Relaxed structures from a DFT study of ZrCp(NMe2)3 adsorbed on bare β-Ga2O3(010)

They can include metastable forms and reference structures, such as a clean host or a free molecule. Learned potentials proposed many of the starting structures, and made any amorphous part.

A slab (11 C, 48 Ga, 23 H, 3 N, 72 O and 1 Zr atoms), relaxed in r2SCAN+rVV10 with the first 40 atoms held:
158
Lattice="11.595 0 0 -2.9132 11.8541 0 0 0 32" pbc="T T F"
O 1.456 0.069 5.014
O 7.253 0.069 5.014
O 1.499 3.641 5.036
O 7.296 3.641 5.036
O 4.134 3.983 5
O 9.931 3.983 5
O -1.263 7.878 5.001
O 4.535 7.878 5.001
O 1.372 8.219 5.035
O 7.17 8.219 5.035
O 1.415 11.791 5.014
O 7.213 11.791 5.014
Ga 1.415 1.8 5.404
Ga 7.213 1.8 5.404
Ga -0.049 4.481 5.366
Ga 5.748 4.481 5.366
Ga 2.92 7.38 5.366
Ga 8.718 7.38 5.366
Ga 1.456 10.06 5.404
Ga 7.253 10.06 5.404
Ga 4.34 0.983 6.488
Ga 10.137 0.983 6.488
Ga 3.006 4.064 6.47
Ga 8.803 4.064 6.47
Ga -0.135 7.796 6.471
Ga 5.663 7.796 6.471
Ga -1.469 10.877 6.488
Ga 4.329 10.877 6.488
O 0.099 5.854 6.574
O 5.896 5.854 6.574
O 2.772 6.006 6.574
O 8.57 6.006 6.574
O 0.068 2.008 6.723
O 5.866 2.008 6.723
O 2.818 2.07 6.684
O 8.616 2.07 6.684
O 0.053 9.79 6.684
O 5.85 9.79 6.684
O 2.803 9.852 6.723
O 8.6 9.852 6.723
O 1.443 0.029 8.05
O 4.225 4.083 8.021
O 4.285 0.041 8.132
O 10.075 0.028 8.115
O 1.57 3.908 8.139
O 7.409 3.885 8.122
O 10.002 4.108 8.087
O -1.255 7.706 8.086
O 4.475 7.752 8.051
O 7.093 7.943 8.074
O 4.368 11.837 8.118
Ga 1.304 1.93 8.249
Ga 7.129 1.896 8.199
Ga 5.858 4.9 8.166
Ga 0.024 4.966 8.228
Ga 2.877 6.884 8.221
Ga 8.675 6.952 8.184
O 1.371 7.96 8.197
Ga 7.306 9.956 8.199
Ga 1.568 9.972 8.307
Ga 3.113 4.013 9.513
Ga 5.667 7.78 9.514
O 0.092 9.757 9.52
Ga -1.444 10.727 9.465
O 5.883 1.996 9.643
O 2.739 2.149 9.648
Ga 8.846 4.07 9.591
Ga -0.065 7.855 9.604
O 5.895 9.749 9.601
O 8.565 9.83 9.623
Ga 10.059 1.012 9.667
Ga 4.266 1.054 9.659
O 0.024 2.001 9.715
O 8.542 2.114 9.7
O 5.846 5.865 9.694
O 8.675 5.978 9.731
Ga 4.366 10.824 9.673
O 0.1 5.904 9.815
O 2.804 5.869 9.758
O 2.699 10.089 9.86
O 1.712 0.041 10.847
O 4.416 7.801 11.012
O 7.181 7.942 11.018
O 7.49 0.042 11.142
Ga 7.086 1.878 11.097
O 4.239 3.883 11.127
O -1.258 8.01 11.12
Ga 7.352 9.873 11.143
O 7.256 11.799 11.13
O 7.365 3.933 11.23
O 9.961 4.023 11.195
Ga 8.789 7.068 11.247
Ga 1.07 1.753 11.26
Ga 5.759 4.949 11.312
O 4.375 0.334 11.359
Ga -0.023 4.917 11.4
Ga 2.846 6.902 11.358
O 1.438 8.111 11.396
O 1.332 3.607 11.588
Ga 1.826 10.22 11.619
Ga 5.741 7.75 12.332
Ga 2.939 4.067 12.541
Ga 8.653 4.479 12.489
O 0.131 10.031 12.545
Ga -1.386 11.02 12.455
Ga 4.635 1.656 12.616
Ga -0.065 8.007 12.578
O 5.946 9.54 12.557
O 8.579 10.167 12.68
O 6.354 2.013 12.777
O 2.825 5.823 12.808
O 5.877 6.012 12.769
Ga 4.737 10.982 12.825
O -0.093 5.984 12.866
O 8.84 6.255 12.867
O 0.602 0.87 12.958
O 3.064 10.327 12.966
Ga 7.603 11.821 12.998
H 9.679 2.082 13.114
O 3.257 2.484 13.369
H -0.496 3.082 13.467
O 8.906 0.08 13.782
C 10.149 2.73 13.86
N 9.258 3.855 14.169
H 7.37 6.455 14.414
H 1.869 7.697 14.364
N -0.228 8.056 14.519
H 1.432 9.395 14.554
H 10.344 2.122 14.742
H 7.687 2.524 14.704
H 1.14 3.483 14.826
Zr -1.129 5.863 14.784
H -2.099 9.022 14.783
C 1.182 8.379 14.868
H -0.679 10.102 14.859
C 8.161 3.435 15.073
H 7.413 4.226 15.133
C -1.066 9.106 15.114
H 7.396 8.044 15.2
H 2.015 5.947 15.284
C 7.553 6.961 15.353
C 0.72 4.185 15.534
C 1.189 5.482 15.796
N 8.885 6.688 15.885
H 1.345 8.305 15.946
H 8.552 3.258 16.078
H 6.79 6.632 16.074
H -1.036 9.029 16.205
C -0.379 3.939 16.391
H 10.655 3.023 16.469
C 0.374 6.043 16.814
C -0.58 5.075 17.189
H 0.484 7.024 17.249
C 8.896 7.243 17.231
H 8.503 8.27 17.22
H -1.705 7.284 17.667
H 10.25 5.179 17.939
H 8.245 6.666 17.904

A slab (48 Ga and 72 O atoms), relaxed in r2SCAN+rVV10 with the first 40 atoms held:
120
Lattice="11.595 0 0 -2.9132 11.8541 0 0 0 25" pbc="T T F"
O 1.456 0.069 5.014
O 7.253 0.069 5.014
O 1.499 3.641 5.036
O 7.296 3.641 5.036
O 4.134 3.983 5
O 9.931 3.983 5
O -1.263 7.878 5.001
O 4.535 7.878 5.001
O 1.372 8.219 5.035
O 7.17 8.219 5.035
O 1.415 11.791 5.014
O 7.213 11.791 5.014
Ga 1.415 1.8 5.404
Ga 7.213 1.8 5.404
Ga -0.049 4.481 5.366
Ga 5.748 4.481 5.366
Ga 2.92 7.38 5.366
Ga 8.718 7.38 5.366
Ga 1.456 10.06 5.404
Ga 7.253 10.06 5.404
Ga 4.34 0.983 6.488
Ga 10.137 0.983 6.488
Ga 3.006 4.064 6.47
Ga 8.803 4.064 6.47
Ga -0.135 7.796 6.471
Ga 5.663 7.796 6.471
Ga -1.469 10.877 6.488
Ga 4.329 10.877 6.488
O 0.099 5.854 6.574
O 5.896 5.854 6.574
O 2.772 6.006 6.574
O 8.57 6.006 6.574
O 0.068 2.008 6.723
O 5.866 2.008 6.723
O 2.818 2.07 6.684
O 8.616 2.07 6.684
O 0.053 9.79 6.684
O 5.85 9.79 6.684
O 2.803 9.852 6.723
O 8.6 9.852 6.723
O 4.219 4.085 8.026
O -1.307 7.718 8.044
O 4.471 7.752 8.049
O 1.45 0.021 8.069
O 4.286 0.036 8.124
O 7.289 0 8.104
O 10.075 0.04 8.116
O 7.404 3.889 8.129
O 10.02 4.1 8.086
O 7.088 7.945 8.084
Ga 7.114 1.9 8.205
O 1.572 3.898 8.15
Ga 5.846 4.91 8.175
Ga 0.042 4.967 8.234
Ga 2.867 6.895 8.216
Ga 8.645 6.93 8.188
O 1.341 7.955 8.157
Ga 7.315 9.966 8.207
Ga 1.3 1.918 8.266
Ga 1.568 9.973 8.299
Ga 3.1 4.011 9.516
Ga 5.654 7.8 9.524
Ga -0.128 7.862 9.516
O 0.092 9.757 9.519
Ga -1.447 10.742 9.509
Ga 8.861 4.049 9.558
O 5.894 9.765 9.59
O 8.549 9.866 9.644
Ga 4.257 1.022 9.665
Ga 10.072 1.026 9.669
O 0.054 1.976 9.747
O 5.867 1.977 9.652
O 2.74 2.129 9.673
O 8.548 2.138 9.715
O 2.78 5.881 9.746
O 5.856 5.88 9.702
O 8.673 5.95 9.747
Ga 4.377 10.838 9.652
O 0.06 5.931 9.803
O 2.733 10.069 9.815
O -1.197 11.851 10.944
O 4.408 7.824 11.012
O 7.147 7.988 11.025
O -1.323 8.075 11.022
O 7.464 0.054 11.122
Ga 7.05 1.876 11.121
O 4.224 3.907 11.102
O 7.229 11.825 11.13
Ga 8.747 7.117 11.237
Ga 7.32 9.919 11.171
O 4.346 0.197 11.332
Ga 1.106 1.764 11.325
O 7.301 3.903 11.265
O 9.993 4.016 11.291
Ga 5.702 4.994 11.335
Ga 2.857 6.896 11.359
O 1.518 8.206 11.356
Ga 0.002 5.034 11.475
O 1.296 3.663 11.556
Ga 1.91 10.151 11.604
Ga 8.613 4.615 12.323
Ga 5.714 7.798 12.362
Ga -0.042 8.008 12.412
Ga 2.912 4.037 12.511
Ga -1.44 10.962 12.541
Ga 4.588 1.508 12.617
O 5.899 9.597 12.569
O 8.494 10.213 12.736
O 6.273 1.966 12.783
O 2.823 5.793 12.777
O 5.815 6.057 12.782
O -0.056 6.248 12.804
O 8.655 6.268 12.85
O 0.026 9.854 12.78
Ga 4.723 11.067 12.842
Ga 10.483 0.082 13
O 0.564 0.916 12.986
O 3.054 10.389 12.996
O 3.112 2.338 13.148
O 8.862 0.287 13.706
